Compound & Symmetry & Method & Result \\
\hline
orthorhombic HfNiSi & Pnma, no. 62 & r2SCAN meta-GGA & Si rms displacement from equilibrium along a, ⟨u_a²⟩^(1/2), at 298 K 0.062 Å; rms displacement of Si along the b axis at 298 K 0.059 Å; rms displacement of Si along c at 298 K 0.069 Å \\
CuPt-ordered Ga$_2$AsP & - & r2SCAN meta-GGA & rms displacement of Ga along c at 298 K 0.087 Å; root mean square atomic displacement (Ga, ⊥ c, 298 K) 0.087 Å; rms displacement of As along c at 298 K 0.080 Å; root mean square atomic displacement (As, ⊥ c, 298 K) 0.082 Å; rms displacement of P along c at 298 K 0.081 Å; root mean square atomic displacement (P, ⊥ c, 298 K) 0.080 Å \\
rhombohedral BiNi$_2$FeO$_6$ & R3, no. 146 & r2SCAN+U & rms displacement of Bi along c at 298 K 0.060 Å; root mean square atomic displacement (Bi, ⊥ c, 298 K) 0.056 Å; rms displacement of Ni along c at 298 K 0.069 Å; root mean square atomic displacement (Ni, ⊥ c, 298 K) 0.064 Å; rms displacement of Fe along c at 298 K 0.068 Å; root mean square atomic displacement (Fe, ⊥ c, 298 K) 0.065 Å \\
monoclinic Ge$_2$P$_2$S$_6$ & Pc, no. 7 & r2SCAN+rVV10 & S rms displacement from equilibrium along a, ⟨u_a²⟩^(1/2), at 298 K 0.133 Å; rms displacement of S along the b axis at 298 K 0.138 Å; rms displacement of S along c at 298 K 0.133 Å \\